DFT results

Calculations on sulvanite-type copper tantalum sulfide in P-43m with r2SCAN+D3(BJ)-ATM yield an E$_{f}$ of -0.76 eV atom⁻¹.
When unstrained ErSb (NaCl type, Fm-3m) is measured, a = 6.106 Å. With PBE, we obtain for rock-salt ErSb in Fm-3m (+2% biaxial strain in the (111) plane) an a-axis length of 6.272 Å, a volumetric mass density of 7.793 g/cm³, an average distance from each atom to its closest neighbor of 3.136 Å, a shortest bond length from Sb to its first coordination sphere of 3.136 Å, a maximum first-shell bond length around antimony of 3.136 Å and a strain perpendicular to the (111) plane of -2.760 %.
With PBE+D3(BJ), we obtain for WMoS4 in Pmma (at 2 GPa) an average volume per atom of 16.8 Å^3/atom.
With r2SCAN, we obtain for zinc-blende cobalt mononitride (-3.6% uniaxial strain along [111]) an average volume per atom of 9.3 Å^3/atom.
With PBEsol, we obtain for Cs$_{2}$Sn$_{2}$Cl$_{3}$Br$_{3}$ in P4mm (+0.8% biaxial strain in the (110) plane) a hole effective mass (harmonic mean over directions) of 0.181 m_0 and an average in-plane stress (σ$_{xx}$ + σ$_{yy}$)/2 (tensile > 0) of 0.230 GPa.
With rSCAN, we obtain for ordered HgSe$_{0.5}$S$_{0.5}$ in P-4m2 an average volume per atom of 27.9 Å^3/atom.
Calculations on Ba$_{2}$AlTaO$_{6}$ (barium aluminum tantalate) in P4/mmm (+2% biaxial strain in the (001) plane, other dimensions held) with RPBE (remark: doubtful) yield a hole effective mass (harmonic mean over directions) of 1.398 m_0.
With PBEsol, we obtain for Ni3In in Pm-3m a near-Fermi-level density of states (DOS, window half-width ≈ 0.2 eV) of 1.039 states/eV per atom, an average band velocity magnitude at E$_{F}$ of 2.306 10⁵ m/s, a DOS spin polarization near E$_{F}$ of -44.89 % and a maximum atom-resolved spin moment of 0.244 Bohr magnetons.
Calculations on WMnO4 in Cmmm (on the lattice of CrMnO4) with PBEsol yield an average distance from each atom to its closest neighbor of 1.833 Å and an average distance from the W site to its 6 nearest neighbors of 1.924 Å.
With PBEsol, we obtain for MgB2 in P6/mmm (on the lattice of AlB2) an average distance from each atom to its closest neighbor of 1.948 Å and an average distance from the Mg site to its 12 nearest neighbors of 2.379 Å.
Calculations on Al$_{4}$Te$_{2}$SeS in P3m1 (+3% biaxial strain in the (0001) plane) with PBE+D3(BJ) yield a strain perpendicular to the (0001) plane of -1.893 %.
Calculations on MoSeTe in P-6m2 (-1.5% biaxial strain in the (0001) plane) with rVV10 yield a calculated E$_{g}$ (direct) of 0.617 eV.
With CHGNet 0.3.0 (machine-learned potential), we obtain for NiNbO4 in P2/c an average volume per atom of 11.2 Å^3/atom.
With PBE, we obtain for GeSi3 in P3m1 (-2% biaxial strain in the (10-10) plane) a c-axis lattice parameter of 6.316 Å, a volumetric mass density of 3.160 g/cm³, an average distance from each atom to its closest neighbor of 2.358 Å, a shortest bond length from Si to its first coordination sphere of 2.347 Å, a maximum first-shell bond length around silicon of 2.404 Å and a strain perpendicular to the (10-10) plane of 0.938 %.
With PBE, we obtain for VFeB$_{8}$ in P2/m a magnetic moment per atom of 0.03 μB per atom.
Calculations on ordered Sn$_{0.125}$Ge$_{0.875}$ in P3m1 with SCAN yield an E$_{f}$ of 0.05 eV atom⁻¹.